Simulation summary

Calculations on monoclinic TaNbPt2Pd8 (space group C2/m) with DFT (PBEsol) (remark: without LO-TO splitting) yield a highest Γ-point phonon frequency of 219 cm⁻¹. With PET-OMat-S (machine-learned potential), we obtain for tetragonal Zr2Al (space group I4/mcm) a formation energy of -0.32 eV per atom.